Calculated properties

decomposition of surface-bound CH3O to surface-bound CH3 and oxygen adatom on Mo(110) by RPBE//rev-vdW-DF2 (remark: not checked against measurements) → reaction energy at infinite separation of the adsorbed species -1.38 eV
bare Si(001)-(2×1) surface with rebonded SB steps, reaction Si3H8(g) → SiH(SiH3)2* + H* (dissociative adsorption) at two neighbouring rebonded atoms at a step's foot (bare Si and bare Si), 4.73 nm² cell by RPBE//r²SCAN+rVV10 (remark: not checked against measurements; a structure isn't fully relaxed; its electronic state is in doubt; other bonds change too; the steps were kept buckled, though a level form with spins is lower in some methods) → E_rxn (product vs. separated reactants) -1.74 eV